At the PBEsol level, ordered Hf0.5Zr0.5O2 (space group Pc, #7) (ε_biax = -2.4% in the (001) plane, all other strains zero) shows an energy relative to the unstrained cell of 21.18 meV/atom and a mean in-plane stress, positive in tension of -12.40 GPa.
According to SevenNet-0+D3(BJ) (machine-learned potential), CdMnTe2 (space group R3m, #160) (uniaxial strain ε = -0.75% along [11-20]) (remark: not the ground state) has an energy relative to the unstrained cell of 0.060 meV/atom and a uniaxial stress, positive in tension of -0.111 GPa.
At the PET-OMAD-S (machine-learned potential) level, Ru3Sb4 (space group C2/m, #12) (uniaxial strain ε = +0.75% along [010]) shows an energy relative to the unstrained cell of 0.387 meV/atom and a uniaxial stress, positive in tension of 0.871 GPa.
According to r2SCAN, α-B (space group R-3m, #166) ([1-100] axis strained by +1.5%, remaining dimensions unchanged) has an energy relative to the unstrained cell of 2.176 meV/atom and a uniaxial stress, positive in tension of 6.588 GPa.
At the SevenNet-l3i5 (machine-learned potential) level, ordered Sn0.25Ge0.125Si0.625 (space group Pm, #6) (under biaxial strain of +1.5% in the (100) plane) shows an energy relative to the unstrained cell of 4.113 meV/atom and a mean in-plane stress, positive in tension of 1.802 GPa.
According to SevenNet-0 (machine-learned potential), YRe2SiC (space group Cmcm, #63) (under biaxial strain of -2% in the (001) plane) has an energy relative to the unstrained cell of 8.437 meV/atom and a mean in-plane stress, positive in tension of -4.306 GPa.
At the CHGNet 0.3.0 (machine-learned potential) level, PdCo2NiO4 (space group P2/m, #10) (under biaxial strain of -2.25% in the (100) plane) shows an energy relative to the unstrained cell of 5.238 meV/atom and a mean in-plane stress, positive in tension of -3.780 GPa.
At the PET-OMat-S (machine-learned potential) level, TiMoN2 (space group Cc, #9) (ε_biax = +1.5% in the (100) plane, all other strains zero) shows an energy relative to the unstrained cell of 9.769 meV/atom and a mean in-plane stress, positive in tension of 10.06 GPa.